Computed values

MACE-MPA-0 (machine-learned potential) gives Br substituting for O in rutile GeO2 (P42/mnm) (1 in 16) a ΔE_sub of 5.0 eV.
r2SCAN+rVV10+SOC gives tetragonal AgCu2Al2 (P4/mbm, No. 127) a calculated energy gap of 0.0 eV.
DFT (PBEsol) predicts that a (1 0 0) slab of tetragonal CdSnZn2Te4 (I-4, No. 82) (13.0 Å thick) (remark: doubtful: the cells may differ in a second way, such as a distortion that only some of them made, so their differences needn't come from the stated change) has an IP of 4.9 eV.
ωB97X predicts that a neutral Tl vacancy (10-fold site) in Tl3CoCl5 (I4/mcm) (36-atom cell) (remark: doubtful: the cell's symmetry or starting geometry may have kept it from a lower structure) has a calculated max. energy gap near EF of 4.259 eV and a maximum local spin moment of 2.620 μ_B.